Calculated properties

* zinc-blende BP (F-43m), interstitial Ta, charge +1: r2SCAN meta-GGA 4th to 6th shortest Ta–P interatomic distance 2.53 Å, k_stretch(Ta–P) for the 4th–6th nearest P 8.9 eV/Å²